Simulation summary

formula; system; method; remark; change in the mean binding-energy difference O 1s less In 3d (relative to crystalline In2O3) [eV]; change in the mean binding-energy difference O 1s less Ga 2p (relative to crystalline β-Ga2O3) [eV]; change in the mean binding-energy difference O 1s less Zn 2p (relative to crystalline ZnO) [eV]
amorphous InGaZnO4 quenched at 270 K/ps; defect-free, quenched sample 7; HSE06 ΔSCF on r2SCAN geometries; "such values missed their lab check; a learned potential made the glass"; -0.01; -0.27; -0.32